Simulation summary

compound	system	functional	remark	result
hydroxylated monoclinic HfO2(001), with 7.6 bridging OH per nm²	reaction O-H* + Ti(OiPr)4 → O-Ti(OiPr)3* + iPrOH (first ligand exchange), 1.06 nm² cell	r2SCAN+rVV10	-	d_Ti-O (new bond, final state) 1.88 Å
methyl-functionalized amorphous SiO2 (model of SiOCH) with 2.8 Si-CH3/nm² and 1.4 OH/nm²	reaction O-H* + TiI4 → O-TiI3* + HI, A = 1.45 nm² per cell	r2SCAN+rVV10	one patch of a glass that a learned potential made; the slab may have a lower form	r(Ti–O) for the bond formed, product structure 1.76 Å
hydroxyl-covered α-Al2O3(0001) surface bearing 15.3 bridging OH groups nm⁻²	reaction O-H* + Ti(OiPr)4 → O-Ti(OiPr)3* + iPrOH (first ligand exchange), A = 1.37 nm² per surface cell	r2SCAN+rVV10	-	d_Ti-O (new bond, final state) 1.90 Å
hydroxylated anatase TiO2(001) with 4.7×10¹⁴ cm⁻² terminal OH groups	reaction OH* + CF3COOH → O2CCF3* + H2O (surface group's replacement), A = 1.28 nm² per surface cell	r2SCAN+rVV10	-	d_Ti-O (new bond, final state) 2.07 Å